Calculated properties

With r²SCAN on HSE06 geometries, we obtain for Li on Al's site next to Sc on Al's site in wurtzite AlN (space group P63mc) (charge -1, spin 1/2, about Cs symmetry, nucleus: N with 2 Al at 1.85 Å, 1 Sc at 2.05 Å and 1 Li at 2.29 Å, with the most spin) a quadrupole coupling eQVzz/h of ¹⁴N of 5.18 MHz and a net spin on the atom (in its Voronoi cell) of 0.645 electrons.

Calculations on the vacancy-silicon pair (V_B–Si_B) in h-BN (at the measured lattice, charge -1, spin 1/2, about C1 symmetry, nucleus: N with 2 B at 1.40 Å, with the most spin) with r²SCAN on HSE06 geometries yield a quadrupole coupling eQVzz/h of ¹⁴N of 1.99 MHz and a net spin on the atom (in its Voronoi cell) of 0.591 electrons.